At the r²SCAN+rVV10 level, I/NiAl(110) with 13.0 I atoms nm⁻² adsorbed on the originally clean surface (surface area of 0.92 nm² per cell) (remark: a rebuilt layer, which a real surface needn't reach; from a provisional projection) shows a mean I-Ni ICOHP (added I bonded to 1 Al and 1 Ni) of -1.28 eV, a mean I-Ni bond order ICOBI (added I bonded to 1 Al and 1 Ni) of 0.30, a mean I-Al ICOHP (added I bonded to 1 Al and 1 Ni) of -4.46 eV and a mean I-Al bond order ICOBI (added I bonded to 1 Al and 1 Ni) of 0.73.